{"formula": "WNiRa₂O₆", "sg": "Fm3̄m", "xc": "r2SCAN+U shifted to the HSE06 gap", "direct optical absorption onset E_onset at 10 μm⁻¹ [eV]": 4.77, "direct optical absorption coefficient α at λ = 589 nm [per μm]": 0.00, "ideal solar cell efficiency for a 0.5 μm thick absorber with direct absorption only [%]": 0.0}
{"formula": "ZnLu₂O₄", "sg": "Fd3̄m", "xc": "r2SCAN shifted to the HSE06 gap", "direct optical absorption onset E_onset at 10 μm⁻¹ [eV]": 6.06, "direct optical absorption coefficient α at λ = 589 nm [per μm]": 0.00, "ideal solar cell efficiency for a 0.5 μm thick absorber with direct absorption only [%]": 0.0}